Computed values

compound, case, method, remark, energy relative to the polar orthorhombic Pca2_1 phase [meV per formula unit]
antipolar Pbca polymorph of Hf0.5Zr0.5O2 containing 6.25% aluminum in its cation sublattice and 3.12% fluorine in its anion sublattice, "0 GPa, Hf15Zr15Al2O62F2 quasirandom supercell, single configuration", DFT-r2SCAN, not checked against measurements, 6.1
antipolar orthorhombic (Pbca) Hf0.5Zr0.5O2 co-doped with 12.5 cat.% Al and 6.25 cat.% Mo, "0 GPa, Hf13Zr13Al4Mo2O64 quasirandom supercell, single configuration", DFT-PBEsol, not checked against measurements, 25.3
"scandium and vanadium co-doped o-HfO2 (Pbcn), dopant contents 9.38% Sc and 9.38% V of cation sites", "0 GPa, Hf26Sc3V3O64 quasirandom supercell, single configuration", HSE06 on r2SCAN+rVV10 geometries, not checked against measurements, -33.6
Al/W co-doped tetragonal ZrO2 (P42/nmc) with 6.25% Al and 3.12% W on the cation sites, "0 GPa, Zr29Al2WO64 quasirandom supercell, single configuration", DFT-r2SCAN, "the same calculation in r2SCAN+rVV10 missed its lab check; the tetragonal cell is distorted, and is tetragonal only on average", -12.7
"antipolar orthorhombic (Pbca) ZrO2 with La on 3.12% of the cation sites, Sc on 3.12% of the cation sites and compensating vacancies on 1.56% of the O sites", "stress-free, one quasi-random Zr30LaScO63 cell", r2SCAN+rVV10, not checked against measurements, -12.7
Ca/Ta co-doped tetragonal ZrO2 (P42/nmc) with 6.25% Ca and 12.5% Ta on the cation sites, "0 GPa, Zr26Ta4Ca2O64 quasirandom supercell, single configuration", DFT-PBEsol, the same calculation in r2SCAN+rVV10 missed its lab check, 21.1
tetragonal (P42/nmc) HfO2 with Sc on 6.25% of the cation sites and Mo on 3.12% of the cation sites, "stress-free, one quasi-random Hf29Sc2MoO64 cell", HSE06 on r2SCAN+rVV10 geometries, the same calculation in r2SCAN+rVV10 missed its lab check, 51.9
non-polar orthorhombic (Pbcn) Hf0.5Zr0.5O2 with Al on 3.12% of the cation sites and H on 1.56% of the anion sites, "stress-free, one quasi-random Zr16Hf15AlO63H cell", HSE06 on r2SCAN+rVV10 geometries, not checked against measurements, 18.0
"Si-doped t-Hf0.75Zr0.25O2 (P42/nmc, 6.25% Si on cation sites)", "0 GPa, Hf23Zr7Si2O64 quasirandom supercell, single configuration", DFT-r2SCAN, "the same calculation in r2SCAN+rVV10 missed its lab check; the tetragonal cell is distorted, and is tetragonal only on average", -17.9
"monoclinic P21/c phase of ZrO2 with 3.12 cat.% Mg, a compensating O-vacancy site fraction of 1.56% and an uncompensated one of 1.56%", "0 GPa, Zr31MgO62 quasirandom supercell, single configuration", HSE06 on r2SCAN+rVV10 geometries, not checked against measurements, -55.5
monoclinic P21/c Hf0.5Zr0.5O2 co-doped with Al (3.12%) and P (3.12%) on the cation sublattice, "0 GPa, Hf15Zr15AlPO64 quasirandom supercell, single configuration", HSE06 on r2SCAN+rVV10 geometries, not checked against measurements, -73.9
"ZrO2 in the monoclinic P21/c phase, anion-codoped with N (1.56% of anion sites) and F (1.56% of anion sites)", "no external stress, supercell composition Zr32O62NF", DFT (LDA), not checked against measurements, -41.5
m-HfO2 (space group P21/c) with substitutional La at 3.12% of cation sites and H at 1.56% of anion sites, "0 GPa, Hf31LaO63H quasirandom supercell, single configuration", DFT (LDA), not checked against measurements, -34.3
"La-doped antipolar o-Hf0.5Zr0.5O2 (Pbca), La on 6.25% of cation sites, 1.56% compensating and 1.56% uncompensated V_O as fractions of O sites", "0 GPa, Hf15Zr15La2O62 quasirandom supercell, single configuration", r2SCAN+rVV10, not checked against measurements, -8.3
monoclinic (P21/c) ZrO2 with Sr on 6.25% of the cation sites and Ta on 12.5% of the cation sites, "stress-free, one quasi-random Zr26Ta4Sr2O64 cell", r2SCAN+rVV10, not checked against measurements, -42.5
"Eu-doped, O-deficient tetragonal ZrO2 (P42/nmc) with Eu on 12.5% of cation sites and compensating vacancies on 3.12% of O sites", "0 GPa, Zr28Eu4O62 quasirandom supercell, single configuration", DFT-r2SCAN, the same calculation in r2SCAN+rVV10 missed its lab check; a more distorted form of the stress-free polar phase is lower, -45.8
Ca/Nb co-doped tetragonal ZrO2 (P42/nmc) with 3.12% Ca and 6.25% Nb on the cation sites, "0 GPa, Zr29Nb2CaO64 quasirandom supercell, single configuration", DFT-PBEsol, the same calculation in r2SCAN+rVV10 missed its lab check, 9.3
monoclinic P21/c Hf0.5Zr0.5O2 co-doped with Sc (9.38%) and P (9.38%) on the cation sublattice, "0 GPa, Hf13Zr13Sc3P3O64 quasirandom supercell, single configuration", DFT (LDA), not checked against measurements, -67.6
monoclinic (P21/c) Hf0.5Zr0.5O2 with Sc on 9.38% of the cation sites and V on 9.38% of the cation sites, "stress-free, one quasi-random Hf13Zr13Sc3V3O64 cell", DFT (LDA), not checked against measurements, -34.2
antipolar orthorhombic (Pbca) ZrO2 co-doped with 6.25 cat.% Ca and 12.5 cat.% Nb, "0 GPa, Zr26Nb4Ca2O64 quasirandom supercell, single configuration", DFT-r2SCAN, not checked against measurements, -5.6
non-polar orthorhombic (Pbcn) Hf0.5Zr0.5O2 with N on 3.12% of the anion sites and F on 3.12% of the anion sites, "0 GPa, Hf16Zr16O60N2F2 quasirandom supercell, single configuration", r2SCAN+rVV10, not checked against measurements, 108.4
antipolar orthorhombic (Pbca) HfO2 co-doped with 3.12 cat.% Mg and 3.12 cat.% W, "0 GPa, Hf30MgWO64 quasirandom supercell, single configuration", DFT (LDA), not checked against measurements, -18.8
monoclinic P21/c HfO2 co-doped with Sc (9.38%) and P (9.38%) on the cation sublattice, "0 GPa, Hf26Sc3P3O64 quasirandom supercell, single configuration", DFT (LDA), not checked against measurements, -51.4
monoclinic P21/c ZrO2 co-doped with Ge (6.25%) and Ti (6.25%) on the cation sublattice, "0 GPa, Zr28Ge2Ti2O64 quasirandom supercell, single configuration", r2SCAN+rVV10, not checked against measurements; the polar phase is strongly distorted, -22.9